{"compound": "4H-SiC", "system": "La_C, 4H polytype, hexagonal (h) C site, charge +2, 1 unpaired electron, La relaxed off the site, no free-carrier scattering, averaged over directions", "method": "r2SCAN + T-matrix and Boltzmann transport", "remark": "this method missed its lab check on dopants that give free carriers; the defect's scattering is probably a little low; leaves out scattering by the defect's spin or reorientation", "kL (300 K, defect conc. 1e17 cm⁻³) [W m⁻¹ K⁻¹]": 423, "κph (T = 300 K, n_def = 1 × 10¹⁸ cm⁻³) [W m⁻¹ K⁻¹]": 392, "κph (T = 300 K, n_def = 1 × 10¹⁹ cm⁻³) [W m⁻¹ K⁻¹]": 281, "κ_latt(300 K) at a defect concentration of 1×10²⁰ cm⁻³ [W m⁻¹ K⁻¹]": 115}
{"compound": "monoclinic Ga₂O₃", "system": "Ir_Ga, octahedral Ga site, neutral, 1e20 defects/cm³, axes b < c < a", "method": "HSE06 (partly with r2SCAN force constants) + T-matrix and Boltzmann transport", "remark": "the same calculation in r2SCAN missed its lab check", "a-axis phonon thermal conductivity at 300 K [W m⁻¹ K⁻¹]": 11.3, "κL along b at 300 K [W m⁻¹ K⁻¹]": 18.1, "lattice thermal conductivity perpendicular to the ab plane at 300 K [W m⁻¹ K⁻¹]": 15.1}
{"compound": "α-Al₂O₃", "space_group": "R3̄c", "system": "Feᵢ, neutral, 2 unpaired electrons, 1e20 defects/cm³, averaged over directions", "method": "PBEsol (partly with r2SCAN force constants) + T-matrix and Boltzmann transport", "remark": "the same calculation in r2SCAN missed its lab check; leaves out scattering by the defect's spin or reorientation; may not be converged in the phonon mesh", "lattice thermal conductivity κL at 300 K with the defect modeled as a massless force-constant perturbation [W m⁻¹ K⁻¹]": 24.9}
{"compound": "bixbyite In₂O₃", "space_group": "Ia3̄", "system": "P_O, charge +3, P relaxed off the site, like an interstitial beside a vacancy, no free-carrier scattering, 1e20 defects/cm³", "method": "PBEsol (partly with r2SCAN force constants) + T-matrix and Boltzmann transport", "remark": "the same calculation in r2SCAN missed its lab check on dopants that give free carriers", "phonon thermal conductivity at 300 K with the defect's mass mismatch but unchanged force constants [W m⁻¹ K⁻¹]": 12.8}
{"compound": "zinc indium gallium oxide (ZnInGaO₄)", "space_group": "R3m", "system": "Li_Ga, ordered model, charge -2, no free-carrier scattering, 1e20 defects/cm³", "method": "r2SCAN + T-matrix and Boltzmann transport", "remark": "this method missed its lab check on dopants that give free carriers; the defect's scattering is probably a little low; the real, disordered material conducts heat much less well", "lattice contribution to the thermal conductivity in the c direction at 300 K [W m⁻¹ K⁻¹]": 14.9}